{"compound": "rubidium hexatitanate (Rb₂Ti₆O₁₃)", "space_group": "C2/m", "method": "r2SCAN meta-GGA", "mean longitudinal polar phonon [meV]": 82}
{"compound": "ordered W₀.₇₅Mo₀.₂₅S₂", "space_group": "P6̄m2", "method": "r2SCAN+rVV10 and r2SCAN", "mean longitudinal polar phonon [meV]": 47}
{"compound": "TiPb₉O₁₁", "space_group": "P4", "method": "r2SCAN+rVV10 and r2SCAN", "mean longitudinal polar phonon [meV]": 52}
{"compound": "Sn₅O₆", "space_group": "P2₁/c", "method": "r2SCAN+rVV10 and r2SCAN", "mean longitudinal polar phonon [meV]": 60}
{"compound": "LaMgCuP2", "space_group": "P3m1", "method": "r2SCAN meta-GGA", "mean longitudinal polar phonon [meV]": 34}
{"compound": "c-hafnia", "method": "r2SCAN meta-GGA", "mean longitudinal polar phonon [meV]": 79}
{"compound": "As2Se2S", "space_group": "C2/m", "method": "r2SCAN+rVV10 and r2SCAN", "mean longitudinal polar phonon [meV]": 20}
{"compound": "SnHfO₄", "space_group": "I4̄m2", "method": "r2SCAN meta-GGA", "mean longitudinal polar phonon [meV]": 80}
{"compound": "Cd₂CaP₂", "space_group": "P3̄m1", "method": "r2SCAN meta-GGA", "mean longitudinal polar phonon [meV]": 36}
{"compound": "ordered Hg₀.₅Zn₀.₅S", "space_group": "Pna2₁", "method": "r2SCAN meta-GGA", "mean longitudinal polar phonon [meV]": 27}
{"compound": "rhombohedral perovskite AlBiO₃", "method": "r2SCAN meta-GGA", "mean longitudinal polar phonon [meV]": 62}
{"compound": "PtAgPS₂", "space_group": "Cmc2₁", "method": "r2SCAN meta-GGA", "mean longitudinal polar phonon [meV]": 26}
{"compound": "pyrochlore terbium stannate", "method": "r2SCAN meta-GGA", "mean longitudinal polar phonon [meV]": 59}
{"compound": "MgZnSe2", "space_group": "Pmc21", "method": "r2SCAN+rVV10 and r2SCAN", "mean longitudinal polar phonon [meV]": 36}
{"compound": "lithium arsenide (Li₃As)", "space_group": "P6₃/mmc", "method": "r2SCAN meta-GGA", "mean longitudinal polar phonon [meV]": 41}
{"compound": "rutile SnO2", "space_group": "P42/mnm", "method": "r2SCAN meta-GGA", "mean longitudinal polar phonon [meV]": 72}